{"formula": "Sr2PbTiO6", "sg": "P4/mmm", "xc": "DFT (LDA)", "enthalpy of formation [eV atom⁻¹]": -2.72}
{"formula": "carborundum", "sg": "P6_3/mmc", "xc": "DFT (r2SCAN)", "enthalpy of formation [eV atom⁻¹]": 0.50, "lab value": "SiC (cubic, beta, F-43m): formation enthalpy -65.3 kJ/mol (298.15 K)"}
{"formula": "Cs2Cu3FeO4", "sg": "Ibam", "xc": "PBE+U", "enthalpy of formation [eV atom⁻¹]": -1.00}
{"formula": "ordered Sn0.5Ge0.5O", "sg": "P4mm", "xc": "rVV10", "enthalpy of formation [eV atom⁻¹]": -1.32}
{"formula": "BiHgO2", "sg": "P6_3/mmc", "xc": "DFT-PBE", "enthalpy of formation [eV atom⁻¹]": -0.61}
{"formula": "InAl", "sg": "Cmmm", "xc": "rev-vdW-DF2", "remark": "doubtful: it includes the strain energy of another functional's geometry", "enthalpy of formation [eV atom⁻¹]": 0.21}
{"formula": "AgAuCa2", "sg": "Fm-3m", "xc": "PET-OMAD-S (machine-learned potential)", "enthalpy of formation [eV atom⁻¹]": -0.53}
{"formula": "Ti3SrBa2O9", "sg": "Cmmm", "xc": "DFT-PBEsol", "remark": "doubtful: it includes the strain energy of another functional's geometry", "enthalpy of formation [eV atom⁻¹]": -3.26}